DFT results

frolovite (Ca[B(OH)₄]₂)
functional: r2SCAN+rVV10
hole DOS effective mass: 6.0 mₑ
hole effective density of states (Nv) at 300 K: 3.7e+20 cm⁻³
energy separation ΔE to the next valence band: 0.50 eV